Simulation summary

When the reaction [C7H5O2]* + HfCl4 → Cl* + [C7H5O2]HfCl3* at a full inhibitor layer of benzoic acid (bound by PhCOOH + OH* → C7H5O2* + H2O; 5.0 per nm²) on a-HfO2 with an OH site density of 6.7 sites/nm² (1.19 nm² of surface per supercell) is calculated with r2SCAN+rVV10 (remark: not checked against measurements; from a constrained structure, not a true saddle; one patch of a glass that a learned potential made), the transition-state energy (relative to the separated reactants) is 3.03 eV and the activation barrier (from the adsorbed state) is 3.47 eV.